Calculated properties

We ran PBE0-D4//rev-vdW-DF2 on HfCl4(s) (chain structure, space group P2/c, 2 formula units per primitive cell) (remark: the same calculation in rev-vdW-DF2 missed its lab check on differences between like compounds; melting and decomposition are ignored) and found that its log10 VP (Pa, 25 °C) is -0.3, its log10 VP (Pa, 75 °C) is 1.9, its log10 VP (Pa, 125 °C) is 3.5, its log10 VP (Pa, 175 °C) is 4.7 and its sublimation point at 1 Torr is 356 K.
We ran r2SCAN on amorphous Ga-Zn-O (Ga:Zn = 1:1) containing one interstitial O2 molecule (at a site beside a void where it rests at charge 0 as a triplet O2 molecule, with O bonded to no metal, and O bonded to no metal) (remark: a learned potential made the glass; not checked against measurements, and a related check on crystals missed; one site in one model; includes a lasting rearrangement of the glass) and found that its correlation energy U including structural relaxation is -0.79 eV.
We ran rev-vdW-DF2 on Rh(C2H4)2 on Rh(111) (remark: this method missed its lab check) and found that its formation energy E_f with respect to solid rhodium and gaseous CH4 and H2 is 3.50 eV.
When HCl on bare tetragonal rutile GeO2(110) (coverage 0.93 per nm², reacted: split into Cl (on Ge) and H (on O), 1 Cl-H bond opened) is calculated with r2SCAN+rVV10, the non-local dispersion part of the adsorption energy is -0.21 eV.
When the point defect Nb_i in tetragonal Al3Nb [No. 139] (having pushed one Al off its site, D022 structure) is calculated with PBEsol + defect scattering theory (remark: not checked against measurements; only the initial slope, as a whole at.% may add far less; less reliable, as a host atom has left its site; may not be converged with the cell's size), the direction-averaged residual resistivity per atomic percent in the dilute limit is 385 μΩ cm per at.%.
When IrF adsorbed on Ir(211) precovered with 5.5 H per nm² (1.09 nm² cell) is calculated with RPBE//rev-vdW-DF2 (remark: the same calculation in rev-vdW-DF2 missed its lab check on clean surfaces), the formation energy E_f with respect to solid iridium and gaseous HF and H2 is 0.49 eV and the ΔE_ads relative to the clean surface (positive = weaker adsorption) is 0.65 eV.
When Sc/V co-substituted rutile TiO2 (1 Sc and 1 V per 8 f.u., each replacing one Ti) (lowest arrangement found, stress-free, space group P1, the ideal rutile cell's axes a ≤ b, single domain at 0 K and fixed strain) is calculated with PBEsol (remark: the same calculation in r2SCAN+rVV10 missed its lab check; the cell is polar, so this may be a frozen ferroelectric's response; undoped rutile TiO2 comes out much too soft), the effective k value along c over ±1 MV/cm is 80.1, the field-induced polarization at 1 MV/cm along c (stiffer field polarity) is 6.99 μC cm⁻², the charged energy density at 1 MV/cm along c, in the less polarisable sense is 3.46 J/cm³, the change in c-axis polarization on applying 1 MV/cm along c with the softer polarity is 7.02 μC cm⁻² and the electrostatic energy density stored under a field of 1 MV/cm applied in the softer sense of the c axis is 3.48 J/cm³.
When anatase TiO2 with 1 V for Ti and 1 N for O in 8 formula units (lowest arrangement found, stress-free, space group Cm, the ideal anatase cell's axes a ≤ b) is calculated with PBEsol on r2SCAN+rVV10 geometries (remark: not checked against measurements), the ⟨Z*aa⟩ of O is -3.44 e, the mean Born effective charge Z*bb of O is -2.91 e, the mean cc component of the Born effective charge tensor of O is -2.90 e, the ⟨Z*aa⟩ of N is -0.98 e, the mean Born effective charge Z*bb of N is -4.93 e and the mean cc component of the Born effective charge tensor of N is -2.19 e.
We ran r2SCAN+rVV10 on a free-standing (011) slab of polar orthorhombic (Pca21) ZrO2 with 8 cation layers (polar axis c, with 3 × (O replaced by 2 F) on each face per 38 Å² cell) (remark: not checked against measurements) and found that its Δd_7,8/d_bulk (cation layers counted from the positive-polarization face) is 8.4 %.
We ran CCSD(T)-corrected RPA+rSE//r2SCAN+rVV10 on NH3 adsorbed on Si(111)-(1×1)-H with monolayer H termination of the top Si atoms (coverage 0.87 per nm², intact) (remark: not checked against measurements) and found that its adsorption energy, negative when adsorption is favourable is -0.12 eV.
We ran r2SCAN+rVV10 on layered hexagonal AlN alloyed with Mg and Ta (25% and 12.5% of the cation sublattice, respectively), flat layers imposed (clamped to the wurtzite phase's (0001) plane at -2% biaxial strain, one quasi-random Al30Mg12Ta6N48 cell) and found that its cell volume per cation is 19.72 Å3, its unit-cell c/a ratio is 1.453 and its average biaxial film stress σf (compressive negative) is -40.0 GPa.
We ran HSE06 on the point defect Ge_Al in YAG (Y3Al5O12) [No. 230] (on the 24d site with 4 O neighbours at a mean 1.77 Å) (remark: the host's gap may be too narrow; this method missed its lab check) and found that its (1+/1−) transition level above the valence band is 5.38 eV and its (1+/1−) transition level below the conduction band is 0.91 eV.
When Na_i diffusion in cubic Sc2O3 [No. 206] (path: the lowest for long-range travel, charge +1) is calculated with HSE06 (remark: not checked against measurements), the migration barrier Em is 1.53 eV, the volume of migration, defined as +∂Em/∂p is 5.2 Å3, the dE_m/dε for in-plane biaxial strain, (001) plane (ε > 0 in tension, min. over orientations) is -114 meV/%, the strain derivative of the migration barrier for biaxial strain in the (001) plane (tensile positive), maximum over orientations is -20 meV/%, the minimum strain derivative of the migration barrier over orientations, uniaxial stress along [110] (tensile strain positive) is -101 meV/% and the upper limit over orientations of the slope of hopping barrier versus tensile strain, uniaxial loading along [110] is 30 meV/%.
When the gas-phase ion-pair formation e⁻ + PHEt → PH⁻ + C2H5⁺ + e⁻ is calculated with B2GP-PLYP-D3(BJ)//ωB97X-D3(BJ) (remark: not checked against measurements), the 0 K thermochemical threshold energy is 9.88 eV.
We ran ωB97M-V//PBE0-D3(BJ) on gaseous Ru(EtCp)Me(CO)2 and found that its multiplicity (2S + 1) of the ground state is 1.
We ran ωB97M-V//ωB97X-D3(BJ) on gaseous B(CF3)Cl2 (name: dichloro(trifluoromethyl)borane) and found that its vertical ionization energy is 12.20 eV and its adiabatic ionization energy (AIE) is 11.20 eV.
When the transition-state structure for the Si(OCH3)2(CH2CH2CH3)(OB(OSiH3)2) + CH3OH channel of the gas-phase Si(OCH3)3(CH2CH2CH3) + B(OH)(OSiH3)2 reaction (singlet path; second reactant: a molecular model of boron's hydroxyl; surface modeled: silica) is calculated with ωB97X-D3(BJ), the absolute value of the imaginary frequency is 290 cm-1 and the Hirshfeld charge of the first reactant fragment is 0.18 e.
We ran r2SCAN on a Ga atom (bonded to 4 O; 2.28 Å from the defect) at interstitial H (charge -1; as a hydroxyl; nearest metals Ga at 2.3 Å, Ga at 2.5 Å, Ga at 2.6 Å, Zn at 3.1 Å and Zn at 3.1 Å) in amorphous Ga-Zn mixed oxide with a molar Ga-to-Zn ratio of 1:2 (remark: such values missed their lab check; a learned potential made the glass; metals trap two of the electrons, and in HSE06 such forms are almost never as stable as charge +1) and found that its ⁷¹Ga quadrupole coupling constant (C_Q) is -13.8 MHz and its quadrupolar asymmetry is 0.56.
We ran rev-vdW-DF2//r2SCAN+rVV10 on HfCl4 adsorbed on a full inhibitor layer of acetylacetone (enol) (bound by Hacac + OH* → C5H7O2* + H2O; 3.1 per nm²), less one molecule per cell, on amorphous Ta2O5 with 4.7 OH per 100 Å² of surface (1.27 nm² cell) (remark: not checked against measurements; one patch of a glass that a learned potential made; the slab has a lower form) and found that its E_ads of the molecule (negative = bound) is -2.24 eV.
When the reaction Cl* + SiMe3* → SiMe3Cl (ligand's removal by a reducing agent's fragment; following SiMe3Cl → SiMe3* + Cl*; the grafted Si is bonded to three W of the surface) on clean (110) surface of W (1.13 nm² cell) is calculated with rev-vdW-DF2//r2SCAN+rVV10 (remark: not checked against measurements), the E_rxn to fully separated products is 2.19 eV, the ΔEr to the adsorbed product state, prior to desorption is 1.63 eV and the energy of desorption of the gaseous product is 0.56 eV.
We ran a mean-field microkinetic model on optB88-vdW//rev-vdW-DF2 (worse than guessing on published processes) on thermal-mode ALD of Mo3Si, step 1 MoCl4, step 2 SiCl4, step 3 H2, on the Si-terminated Mo3Si(110) growth surface (doses: 10 Pa for 2 s then 100 Pa for 10 s then 100 Pa for 10 s, with 5 s purges) (remark: this model missed its lab check; self-limited growth; the amount may depend on the film's assumed reach) and found that its net Mo loading per cycle at T = 200 °C is 3.2 atoms/nm² and its net Si loading per cycle at T = 200 °C is 0.60 atoms/nm².
When the elementary step Al(CH3)3* + * → Al(CH3)2* + CH3* on Mo(111) is calculated with optB88-vdW//rev-vdW-DF2 (remark: this method puts whole depositions too far uphill), the reaction energy with each species adsorbed separately is 0.05 eV.
We ran r2SCAN + Boltzmann transport with a constant mean free path on orthorhombic Ca2Rh5B4 [No. 69] (r2SCAN structure, axes a < b < c) (remark: this method missed its lab check) and found that its Hall carrier density at 295 K from the absolute value of the average Hall coefficient is 1.27 ×10²² cm⁻³ and its Hall mobility at 295 K divided by the mean free path in nm is 2.74 cm² V⁻¹ s⁻¹.
When the point defect F_N in cubic BN (neutral, 1e20 defects/cm³) is calculated with HSE06 (partly with r2SCAN force constants) + T-matrix and Boltzmann transport (remark: the same calculation in r2SCAN missed its lab check; from a small supercell, whose images affect the defect strongly; rough, as a distortion around the defect is nearly unstable), the κL reduction at 300 K is 63 % and the 300 K thermal resistivity rise due to defects is 1.8 m K/kW.
When the gas-phase dissociative electron attachment e⁻ + AlMe(nBu) → AlMe + nBu⁻ is calculated with B2GP-PLYP-D3(BJ)//ωB97X-D3(BJ) (remark: not checked against measurements), the 0 K thermochemical threshold energy is 1.77 eV.
We ran PBEsol on m-ZrO2 (P21/c) with Ge on 6.25% of cation sites, arranged so the dopants fill neighbouring cation planes in turn, the planes normal to the polar phase's b axis (stress-free, Zr30Ge2O64 cell) and found that its orientationally averaged static dielectric constant, clamped cell is 20.2, its smallest principal static relative permittivity, strain-clamped is 17.1, its intermediate principal component of the static permittivity tensor (clamped) is 20.7 and its largest principal static εr at constant strain is 22.8.
When the reaction RhH* → Rh* + H* on Si-terminated MnP-type RhSi(011) (axes b < a < c) is calculated with rev-vdW-DF2, the transition-state Rh–H bond length for the bond being broken is 3.46 Å, the magnitude of the TS imaginary frequency with the slab atoms held fixed is 445 cm-1, the total net Bader charge of the adsorbed species in the TS geometry is -1.11 e and the zero-point energy contribution to the forward activation barrier is -0.03 eV.
When a Zn atom (neighbours O at 1.92, 1.93, 1.97 and 1.97 Å; nearest metal Ga at 2.93 Å; 4.37 Å from the defect) at an O vacancy holding one H (charge 0; as H on metal; the missing O was bonded to 2 In, 1 Ga and 1 Zn; nearest metals Zn at 2.1 Å, In at 2.2 Å, In at 2.2 Å, Ga at 2.2 Å and Zn at 3.4 Å) in a-InGaZnO (In:Ga:Zn = 2:1:3) is calculated with r2SCAN (remark: a learned potential made the glass; this form is never the stable one in HSE06), the s-like net spin within the atom's PAW radius is -0.003 electrons, the α minus β p-electron population in the atom's PAW sphere is -0.003 electrons and the local d spin magnetization in the PAW sphere is 0.004 electrons.
When a Cl atom (bonded to Mo) of intact adsorbed MoO2Cl2 on F-terminated monoclinic HfO2(001) (7.6 bridging F/nm²) (coverage 0.95 per nm²) is calculated with r2SCAN ΔSCF on r2SCAN+rVV10 geometries (remark: its lab check passed, but had no case like this; one of several forms of this termination; the surface is metastable, as it has a lower form; partly dissociated, with a bond stretched by over 18%), the Cl 2p3/2 core-level binding energy (CLBE, from the surface's pre-adsorption vacuum level, aligned to one measured peak) is 204.96 eV.
We ran transition-state theory on HSE06-D3(BJ)//r2SCAN+rVV10 on the reaction O-H* + HfCp2Cl2 → O-Hf(C5H5)Cl2* + CpH (HfCp2Cl2 = dichlorobis(cyclopentadienyl)hafnium) at a full inhibitor layer of acetic acid (bound by AcOH + OH* → C2H3O2* + H2O; 3.4 per nm²) on amorphous SiO2 with 4.1 OH per nm² (1.45 nm² cell, gas at 10 Pa) (remark: not checked against measurements; a spectator ligand has slipped on or left its metal; one patch of a glass that a learned potential made; the slab has a lower form; with estimated vibrations) and found that its log10[k(250 °C)/s⁻¹] for the adsorbed precursor state reacting is -24.1.
We ran ωB97M-V//ωB97X-D3(BJ) on the gas-phase ion-pair formation e⁻ + W(O)Me2 → W(O)Me⁺ + CH3⁻ + e⁻ (remark: not checked against measurements; a ground state's spin is unsure) and found that its 0 K thermochemical threshold energy is 10.83 eV.
We ran r2SCAN + spin-orbit coupling on hexagonal LuRu3B2 [No. 191] (r2SCAN structure) and found that its ⟨vF⟩ is 4.42 ×10⁵ m/s.